{"compound": "gas-phase reaction Zr(MeCp)2Me(OMe) → Zr(MeCp)2HMe + HCHO", "method": "ωB97M(2)//PBE0-D3(BJ)", "remark": "not checked against measurements; the saddle lies below the separated products", "single-step enthalpy barrier at 298 K [kJ mol⁻¹]": 231.9}
{"compound": "gas-phase reaction Hf(NMe2)3(NEtMe) → HfH(NMe2)3 + MeN=CHMe", "method": "CCSD(T)//PBE0-D3(BJ)", "remark": "not checked against measurements; the saddle lies below the separated products", "single-step enthalpy barrier at 298 K [kJ mol⁻¹]": 163.3}
{"compound": "gas-phase reaction Ta(OEt)5 + H2O → Ta(OH)(OEt)4 + EtOH", "method": "PBE0-D3(BJ)", "remark": "not checked against measurements; the saddle lies below the separated products; the reactants first form a complex; the barrier from the reactants' complex may be much higher", "one-step enthalpic barrier at 298 K, measured from the isolated reactants [kJ mol⁻¹]": -18.4, "entropy of activation at 298 K and 1 bar (elementary step, from separated reactants) [J/(mol K)]": -169}
{"compound": "the gas-phase reaction SiH3(NsBu2) + NH3 → SiH2(NH2)(NsBu2) + H2", "method": "ωB97M(2)//PBE0-D3(BJ)", "remark": "not checked against measurements; the barrier from the reactants' complex may be much higher", "one-step enthalpic barrier at 298 K, measured from the isolated reactants [kJ mol⁻¹]": 157.7}